compound & case & method & remark & result \\
\hline
clean diamond(001)-2×1 & neutral Sn atom on C's site, 1.01 nm² cell & r2SCAN+rVV10 & includes a rearrangement of the surface & Bader charge of the Sn atom (in the third atomic layer (between the dimer rows)) 1.75 e; Bader charge of the Sn atom (in the fourth atomic layer (between the dimer rows)) 1.76 e; Bader charge of the Sn atom (in the fourth atomic layer (under a dimer row)) 1.77 e \\
SnF4(001) facet & top Sn atom (originally bonded to 6 F) carrying 2 Me2amd (the surface has 2 F fewer; Me2amd = N,N'-dimethylacetamidinate), 1.65 nm² supercell & r2SCAN+rVV10 & - & Bader net atomic charge (NAC) of Sn 2.52 e; total Bader charge on the ligands -0.59 e; displacement of the Sn atom away from the surface 1.77 Å; shortest surface bond of the Sn atom 2.10 Å; number of bonds anchoring the tin atom to the surface that remain 2 \\